LaIrP in I41md by r2SCAN -> lowest optical phonon at the zone centre (negative if imaginary) 80.48 cm⁻¹